DFT results

Q: What does GGA-PBEsol give for cubic CsVF$_3$?
A: The bulk modulus is 77 GPa.

Task: estimate the PET-OMat-S (machine-learned potential) result for Nb$_2$FePtSn$_2$ in I$\bar{4}$2d.
Answer: bulk modulus 167 GPa

Q: What does GGA-PBEsol give for ZrCo2P2 in I4/mmm?
A: The bulk modulus is 215 GPa.

Q: What does DFT-LDA give for BaGaSb in P3m1?
A: The bulk modulus is 43 GPa.

Task: estimate the PET-MAD-S 1.6 (machine-learned potential) result for BaSrPCl in R3m.
Answer: bulk modulus 28 GPa

Task: estimate the HSE result for LaAgPt$_2$Tl$_2$ in Cccm.
Answer: bulk modulus 101 GPa

Task: estimate the MACE-MPA-0 (machine-learned potential) result for CrWPt$_8$Pd$_2$ in Fmmm.
Answer: bulk modulus 239 GPa

Task: estimate the r²SCAN result for L21 TaRu$_2$Al.
Answer: bulk modulus 261 GPa